Calculated properties

Crystal, Symmetry, Functional, Main component Vzz of the EFG tensor at Ge [×10²¹ V/m²], Ge quadrupolar asymmetry parameter ηQ, Magnitude of the Ge quadrupole coupling constant [MHz], Highest Ge NQR frequency [MHz], Main component Vzz of the EFG tensor at C [×10²¹ V/m²], C quadrupolar asymmetry parameter ηQ
CH6GeI3N3, P21/c, r2SCAN+rVV10, 2.54, 0.28, 12.0, 1.99, 2.70, 0.02